{"compound": "amorphous Si3N4 surface with 4.3 NH2 nm⁻² and 4.3 NH nm⁻²", "system": "reaction N-H* + Ru(acac)2(CO)2 → N-Ru(acac)(CO)2* + Hacac (Ru(acac)2(CO)2 = bis(acetylacetonato)dicarbonylruthenium), A = 2.33 nm² per cell", "method": "r²SCAN+rVV10", "remark": "its edge-sharing tetrahedra may be unusually reactive; one patch of a glass that a learned potential made; the slab has a lower form", "newly formed Ru-N bond length in the product [Å]": 1.94}
{"compound": "TiN(111), with a full layer of NH in the places of the next N", "system": "reaction N-H* + RuCp2 → N-Ru(C5H5)* + CpH (RuCp2 = bis(cyclopentadienyl)ruthenium), 0.93 nm² cell", "method": "r²SCAN+rVV10", "newly formed Ru-N bond length in the product [Å]": 2.06}